First-principles data

Calculations on Sn2SiGeSe8 (space group P-1) with DFT (PBEsol) (remark: doubtful: the cell and its end members may not have kept one structure) yield a ΔE_mix vs. P21/c SnGeSe4 and P21/c SnSiSe4 of -2.023 meV atom⁻¹.